Calculated properties

*AlF3 → *AlF2 + *F on Ni2Al3(10-11) (Al-terminated)
functional: rev-vdW-DF2
Al-F distance in the transition state (breaking bond): 3.37 Å
magnitude of the transition state's imaginary frequency (rigid slab): 26 cm-1
net Bader charge on the adsorbate in the transition state: -1.70 e
zero-point correction to the forward barrier: -0.02 eV

the reaction AlCl3F* → AlCl3* + F* on Al/Ru-terminated RuAl(110)
functional: rev-vdW-DF2
remark: DFT didn't follow the whole path
Al-F distance in the transition state (breaking bond): 2.20 Å
magnitude of the transition state's imaginary frequency (rigid slab): 88 cm-1
net Bader charge on the adsorbate in the transition state: -0.91 e
zero-point correction to the forward barrier: -0.04 eV